Simulation summary

rev-vdW-DF2 predicts that MoO2Cl2 on the (321) surface of molybdenum precovered with 5.4 aluminum atoms per nm² (1.11 nm² of surface per periodic cell) (remark: it may split as it lands) has a longest Mo-O bond length within the adsorbate of 2.09 Å.